First-principles data

HISS gives Hf1 In2 Zn1 (I-4m2) a N(E) within ~0.2 eV of EF of 0.494 states/eV per atom, a mean carrier speed at the Fermi energy of 6.901 10⁵ m/s, a G_Hill of 52.30 GPa, an E_VRH of 131.8 GPa, an elastic constant C11 of 146.0 GPa and an elastic constant C12 of 88.20 GPa.
r2SCAN+D3(BJ) predicts that Hf1 Te6 Ti1 Zr1 (P3m1) has a theoretical density of 6.797 g/cc, an average nearest-neighbor distance of 2.849 Å, an a of 3.913 Å, a cell parameter along the c axis of 19.95 Å and a mean bond length between the Te site and its 3 nearest neighbours of 2.849 Å.
optB86b-vdW predicts that Ca2MgPd2 (C2/m) has a N(E) within ~0.4 eV of EF of 0.423 states/eV per atom.
PBEsol predicts that Ga1 Hf1 Ta1 (P4/nmm) (remark: doubtful: the cell is unstable against strain in DFT) has an elastic constant C11 of 165.1 GPa, an elastic constant C12 of 182.6 GPa, an elastic constant C13 of 90.39 GPa, an elastic constant C33 of 313.9 GPa and an elastic constant C44 of 73.87 GPa.